MoOCl3 [C2], point defect P_O, 1/6 substitution / HSE06 hybrid DFT (remark: doubtful: it includes the strain energy of another functional's geometry) / substitution energy 4.15 eV
calcium magnesium sulfide CaMg2S3 [Immm], (010) facet, 5.4 Å thin film / HSE06 hybrid DFT / calculated Eg 4.14 eV
intermetallic V3CoNi2 [P4/mmm], (110) facet, 3.5 Å thin film / HSE06 hybrid DFT / N(E) within ~0.2 eV of EF 0.891 states/eV per atom
SrSnGe [P3m1], In substituting for Sn, 1 in 9 / PET-OMat-S (machine-learned potential) / substitution energy 0.19 eV
CuNiSbS3 [P212121] / DFT (PBEsol) / calculated lowest direct bandgap 0.248 eV
MgCdZn2Se4 [Cm], (010) surface, 6.2 Å film / HSE06 hybrid DFT / conduction band minimum below the vacuum level 3.44 eV
Mg2CdZnSe4 [I-42m] / MACE-MPA-0 (machine-learned potential) / atomic volume 27.0 A^3/atom
Sn2CdSeTe2 [C2] / DFT-LDA / N(E) within ~0.4 eV of EF 0.241 states/eV per atom